Simulation summary

MgCrIn5 (P4/mmm) by r2SCAN meta-GGA → theoretical band gap 0.00 eV
Ca2Al2O5 (Ima2) by r2SCAN meta-GGA → stiffness coefficient c11 238 GPa, stiffness coefficient c12 138 GPa, stiffness coefficient c13 104 GPa, stiffness coefficient c22 276 GPa, stiffness coefficient c23 57.5 GPa, stiffness coefficient c33 285 GPa
KLiMgO₂ (C2/m) by r2SCAN meta-GGA → potassium electric field gradient (V_zz) -1.71 ×10²¹ V/m², η of the EFG at K 0.07, modulus of the potassium nuclear quadrupole coupling e²Qq/h 2.50 MHz, position of the highest-frequency peak in the potassium NQR spectrum 1.25 MHz, lithium electric field gradient (V_zz) 0.14 ×10²¹ V/m², η of the EFG at Li 0.43
CaRu₂Zn₂B (P4/mmm) by r2SCAN meta-GGA → magnetic polarization J 0.047 T, spin polarization at the Fermi level -19 %